Calculated properties

Ba1 Ni2 Sb2 in P2₁/m
functional: HSE06
computed bandgap: 0.00 eV

Ni12 Si6 Sr1 in R-3m
functional: r²SCAN
computed bandgap: 0.00 eV